First-principles data

SevenNet-0 (machine-learned potential) run on orthorhombic PdV2Ta6 (space group Immm, orthorhombic), +1.5% axial strain in the [010] direction (remark: doubtful: it relaxed to a cell whose proportions differ from the given one's by over 8%) finished: volume = 17.1 Å³ per atom
rev-vdW-DF2 run on cinnabar (mercuric sulfide) (space group P3_221, trigonal), P = 2 GPa (remark: doubtful: two programs disagree under rev-vdW-DF2) finished: hole mass (harmonic mean over directions) = 1.249 m_e